Calculated properties

compound, symmetry, case, functional, remark, hole mass (harmonic mean over directions) [m_e]
gallium vanadate (GaVO4), P2/c, -, BEEF-vdW, doubtful, 1.126
Hg2Zn3MgTeSSe4, Cm, "superlattice, 1/1 stacking", DFT (PBEsol), doubtful: the gap is so narrow that the bands may be inverted, 0.143